{"compound": "+2 charged peroxide defect (self-trapped holes) in amorphous InGaZnO₄ with a low density of 5.53 g cm⁻³", "system": "on atoms within a few Å of an O site at the top of the valence band, originally bonded to Ga at 2.00 Å, Zn at 2.06 Å, In at 2.08 Å, In at 2.16 Å", "method": "DD-PBE0", "remark": "a learned potential made the glass; not checked against measurements, and a related check on crystals missed; one site in one model; includes a lasting rearrangement of the glass", "(2+/0) thermodynamic transition level below the conduction band edge [eV]": 2.38, "(2+/0) thermodynamic transition level above the valence band edge [eV]": 1.29}